We ran HISS on the (100) TaNb₆ surface (I4/mmm) (6.5 Å film) (remark: doubtful: the cells may differ in a second way, such as a distortion that only some of them made, so their differences needn't come from the stated change) and found that its work function is 3.63 eV. When the (101̄0) Zr₆VGa₂ surface (P6̄2m) (19.6 Å film) is calculated with GGA-PBEsol, the density of states within about 0.2 eV of the Fermi level is 1.071 states/eV per atom. When the (001) Nb₂O₃ surface (C2/c) (9.2 Å film) is calculated with r2SCAN+D3(BJ)-ATM, the density of states within about 0.2 eV of the Fermi level is 0.542 states/eV per atom. When UNI (P4/nmm) is calculated with rVV10, the formation energy is -1.61 eV per atom. When a neutral vacant Sb site (3-fold site) in Sb₄O₅Br₂ (P2₁/c) (44-atom cell, from the pure elements) is calculated with r²SCAN, the formation energy is 4.34 eV. We ran GGA-PBEsol on Cs₂Na₂LiBr₅ (C2/m) and found that its formation energy is -1.72 eV per atom. We ran GGA-PBEsol on a neutral Li-on-Ba antisite defect (site 1 of 2) in LiBa₃Nb₂O₉ (P3̄m1) (45-atom cell) and found that its density of states within about 0.4 eV of the Fermi level is 0.693 states/eV per atom. When a neutral Ir-on-In antisite (7-fold site) in Ir3In7 (Im-3m) (40-atom cell, Ir-rich) is calculated with GGA-PBEsol (remark: doubtful), the formation energy is 1.05 eV.